{"formula": "HfTa₂C₃", "sg": "I4/mmm", "case": "+0.8% uniaxial strain along [100]", "xc": "GGA-PBE", "density of states within about 0.2 eV of the Fermi level [states/eV per atom]": 0.294, "energy relative to the unstrained cell [meV/atom]": 1.046, "uniaxial stress, positive in tension [GPa]": 3.529}